Simulation summary

r2SCAN-D4//ωB97X-D3(BJ) gives the gas-phase dissociative electron attachment e⁻ + CoMe(CO) → Co(CO) + CH3⁻ (remark: not checked against measurements) a thermochemical threshold energy at 0 K of 2.75 eV.

ωB97M-V//ωB97X-D3(BJ) predicts that the gas-phase dissociative electron attachment e⁻ + RuO3F → RuO2F⁻ + O (remark: not checked against measurements; unsure, as CCSD(T) disagrees) has a thermochemical threshold energy at 0 K of -0.35 eV.

transition-state theory on rev-vdW-DF2//r2SCAN+rVV10 gives the etch step *TiF2 + *O + HF(g) + HF(g) → *TiF2-F + *O-H + HF(g) (HF splitting its H-F bond over TiF2 and O, with a second HF as the proton's relay) on surface-fluorinated rutile TiO₂(110) with F coverages of 5.2 nm⁻² (terminal) and 5.2 nm⁻² (bridging) (reactant geometry around one Ti of the site: r(Ti-O) = 1.86, 1.90, 1.90, 2.02 Å, r(Ti-F) = 1.97, 1.97 Å, in-plane cell area 1.15 nm²) (remark: not checked against measurements; sensitive to the slab's thickness; the surface is metastable, as it has a lower form) a log10 of the rate constant of crossing the barrier in s⁻¹ (from the adsorbed state, 25 °C) of -7.3, a log10 of the rate constant of crossing the barrier in s⁻¹ (from the adsorbed state, 250 °C) of 0.2 and a log10 of the rate constant of crossing the barrier in s⁻¹ (from the adsorbed state, 600 °C) of 4.1.

rev-vdW-DF2 predicts that the θ-CuAl₂(001) slab with one Mo atom substituted at the Cu site 1.0 Å below its Al-terminated surface (remark: this method missed its lab check on pure metals) has a substitution energy (Mo taken from solid Mo, Cu returned to solid Cu) of 0.72 eV and a segregation energy (from the like site 3.5 Å deep, negative if this site is favored) of -0.71 eV.